First-principles data

compound & symmetry & system & method & remark & result \\
\hline
La2Au & Pnma & r2SCAN structure, axes b < a < c & PBEsol + Boltzmann transport with a constant mean free path & the same calculation in r2SCAN missed its lab check; a component's sign depends on the scattering that is assumed; so anisotropic that a polycrystal's value can lie far from the mean & ordinary Hall effect (OHE) coefficient in a weak a-axis magnetic field at 295 K (negative for electrons) 1.01 ×10⁻¹⁰ m³/C; ordinary R$_{H}$ at 295 K (H ∥ b, low-field limit, negative if electron-like) 5.51 ×10⁻¹⁰ m³/C; ordinary weak-field Hall coefficient at 295 K with the field along the c axis (negative for electron-like carriers) -0.270 ×10⁻¹⁰ m³/C; 295 K ordinary Hall coeff. (low field, avg. over directions, − for electrons, + for holes) 2.08 ×10⁻¹⁰ m³/C \\
CuAu-type MgIn & - & geometry optimized at the r²SCAN level & PBEsol + Boltzmann transport with a constant relaxation time & the same calculation in r2SCAN missed its lab check on Hall coefficients for a constant mean free path; the mean Hall coefficient's sign depends on the scattering that is assumed & ordinary Hall effect (OHE) coefficient in a weak a-axis magnetic field at 295 K (negative for electrons) -0.280 ×10⁻¹⁰ m³/C; ordinary weak-field Hall coefficient at 295 K with the field along the c axis (negative for electron-like carriers) -0.062 ×10⁻¹⁰ m³/C; 295 K ordinary Hall coeff. (low field, avg. over directions, − for electrons, + for holes) -0.207 ×10⁻¹⁰ m³/C \\
NaPb$_{3}$ & Pm-3m, cubic & geometry optimized at the r²SCAN level & HSE06 + Boltzmann transport with a constant mean free path & the same calculation in r2SCAN missed its lab check & weak-field ordinary Hall coefficient at 295 K -0.936 ×10⁻¹⁰ m³/C \\
Pt$_{2}$In$_{3}$ & P-3m1, trigonal & geometry optimized at the r²SCAN level & r2SCAN + Boltzmann transport with a constant relaxation time & this method missed its lab check on Hall coefficients for a constant mean free path & ordinary Hall effect (OHE) coefficient in a weak a-axis magnetic field at 295 K (negative for electrons) 4.99 ×10⁻¹⁰ m³/C; ordinary weak-field Hall coefficient at 295 K with the field along the c axis (negative for electron-like carriers) 5.34 ×10⁻¹⁰ m³/C; 295 K ordinary Hall coeff. (low field, avg. over directions, − for electrons, + for holes) 5.10 ×10⁻¹⁰ m³/C \\